First-principles data

compound, system, method, remark, quadrupole coupling eQVzz/h of ⁶⁹Ga [MHz], field-gradient asymmetry η, net spin on the atom (in its Voronoi cell) [electrons], net s spin on the atom (in its PAW sphere) [electrons], net p spin on the atom (in its PAW sphere) [electrons], net d spin on the atom (in its PAW sphere) [electrons]
wurtzite gallium nitride, "substitutional P on the N site neighboring H at an interstitial site, charge 0, spin 1/2, about Cs symmetry, nucleus: Ga with 4 N at 1.95 to 1.97 Å and 1 H at 2.22 Å, 2.22 Å from the atom with the most spin, mean of 2 alike", HSE, this charge is never the stable one, 4.83, 0.10, 0.008, -0.002, 0.001, 0.009